First-principles data

| crystal | symmetry | case | method | remark | result |
|---|---|---|---|---|---|
| removal of OH from gaseous TeO(OH) to leave TeO | - | - | ωB97M-V//ωB97X-D3(BJ) | not checked against measurements | bond dissociation energy at 0 K 2.74 eV |
| (112̄0) slab in vacuum with 10 cation layers cleaved from bulk wurtzite AlN (space group P6_3mc) | - | with 3 HF taken up on each face per 27 Å² cell | one-shot HSE06 on r2SCAN+rVV10 orbitals and geometries | not checked against measurements | E_surf (mean of both faces, relative to the crystal and free HF at 0 K) -1.6 J/m^2; energy above the bulk hexagonal wurtzite phase (P63mc) plus free HF at 0 K -273.3 meV per cation; adsorption energy per HF relative to the bare film (negative if favorable) -2.273 eV |
| Ga in place of one Ni atom 0.7 Å below the Ni-terminated δ-Ni2Si(100) surface | - | axes b < a < c, Ga relaxes off the site | RPBE on rescaled rev-vdW-DF2 geometries | the same calculation in rev-vdW-DF2 missed its lab check on pure metals; the clean slab may be magnetic | formation energy of substitutional Ga on the Ni site relative to GaH₃(g) − 3/2 H₂(g) and ferromagnetic Ni(s) -1.13 eV |
| bare Co(0001) | - | surface Co atom (bonded to 9 Co, and to Mg of the adsorbate; level with the adsorbate-free surface's top heavy atom; one of 3 alike) beside reacted MgCp2 (split into C5H5Mg (on Co) and C5H5 (on Co)), coverage 1.19 per nm² | r2SCAN ΔSCF on r2SCAN+rVV10 geometries | its lab check passed, but had no case like this; its calibration, in a metal, may not carry over; other products may be lower; about the mean of a spin-split line | Fermi-referenced Co 2p3/2 XPS binding energy calibrated to a single measured peak 778.37 eV |
| 4H-SiC | P63mc | P on Si's site next to interstitial H, on the quasi-cubic site of Si, net spin 0 μB at charge +2 and 1 μB at charge +1, in a metastable form at charge +1 | DFT-r2SCAN | one charge is never the lowest (negative U); it has rearranged away from the named sites; the pair isn't bound at some charges; one vibration describes it poorly; such values missed their lab check | Huang–Rhys factor S for relaxation in charge state +2 from the geometry of charge state +1 13; effective phonon energy at charge +2, +2/+1 configuration coordinate 54 meV; effective phonon energy at charge +1, +2/+1 configuration coordinate 60 meV; 0 K emission peak width (FWHM) for capture of a VBM hole by the +1 charge state 0.33 eV |
| gas-phase reaction As(O)H⁻ → AsH⁻ + O | - | - | ωB97M-V//ωB97X-D3(BJ) | not checked against measurements | fragmentation energy at 0 K 4.82 eV |
| an O vacancy in amorphous In-Ga-Zn oxide (In:Ga:Zn = 10:1:1) | - | mean over samples, Fermi level at the conduction band minimum, against ½O2 | DFT-r2SCAN | a learned potential made the glass; not checked against measurements | combined formation (lowest) and long-range migration energy, E_f + Eb, in the +2 charge state 2.30 eV |
| amorphous SiO₂ with 4.1×10¹⁴ OH/cm² | - | tetrakis(tert-butoxo)hafnium adsorbed on a full inhibitor layer of butylphosphonic acid (bound by BuPO3H2 + OH* → PC4H10O3* + H2O; 3.4 per nm²), 1.45 nm² cell, gas at 10 Pa | transition-state theory on rev-vdW-DF2//r2SCAN+rVV10 | not checked against measurements; crowded by its periodic images; one patch of a glass that a learned potential made; the slab has a lower form; with estimated vibrations | log10 of the equilibrium site occupancy (fraction of sites) by the intact molecule at 250 °C, neglecting reactions -9.1 |
| chlorinated m-HfO₂(1̄11) (2.3 terminal Cl/nm², 6.9 bridging Cl/nm²) | - | bis(cyclopentadienyl)ruthenium adsorbed, 1.31 nm² cell | transition-state theory on r2SCAN+rVV10 | not checked against measurements; includes the strain of a crowded layer | activation energy for molecular desorption from the Arrhenius equation at 250 °C 0.41 eV; log10 of the attempt frequency for molecular desorption in s⁻¹ at 250 °C 16.0; log10(k_des/s⁻¹) for molecular desorption at 150 °C 11.1; log10(k_des/s⁻¹) for molecular desorption at 250 °C 12.1; log10(k_des/s⁻¹) for molecular desorption at 350 °C 12.7; log10(k_des/s⁻¹) for molecular desorption at 450 °C 13.1 |
| Ruddlesden-Popper Sr₃Ti₂O₇ supercell (2 f.u.) containing 1 K on the Sr sublattice and 1 Ta on the Ti sublattice | - | lowest arrangement found, stress-free, space group C2, the ideal Ruddlesden-Popper cell's axes a ≤ b | DFT (LDA) | not checked against measurements; its symmetry isn't settled; includes local shifts around the defects | average a-axis polar displacement of titanium atoms 0.000 angstrom; avg. Ti polar shift ∥ b 0.000 angstrom; average Ti polar off-centering along c 0.017 angstrom |
| single gas-phase pair of neutral Cu and Ge atoms | - | lowest electronic state found, head-on collision, by centre-of-mass energy | scalar-relativistic MP2 | not checked against measurements | minimum interatomic separation R_min in a collision at 1000 eV 0.562 angstrom |
| amorphous InGaZnO_x (In/Ga/Zn molar ratio 1/3/2) | - | Ga atom (bonded to 4 O; 3.01 Å from the defect) at an O vacancy holding one H (charge +1; as H on metal; the missing O was bonded to 2 In and 1 Ga; nearest metals Ga at 1.8 Å, In at 2.1 Å, In at 2.2 Å, Ga at 3.1 Å and Ga at 3.2 Å) | DFT-r2SCAN | not checked against measurements; a learned potential made the glass; without the cell's charged background, about 0.2 eV higher per unit of positive charge; with the core hole its sign may differ | initial-state Ga 1s core-level binding energy shift relative to the Ga average in the defect-free film 0.20 eV; initial-state contribution to the Ga 1s binding energy shift, referenced to the same atom with no defect present 0.21 eV |